Compound; Space group; Method; Incompressibility [GPa]
BaCu4VO(PO4)4; P4212; r²SCAN+U; 77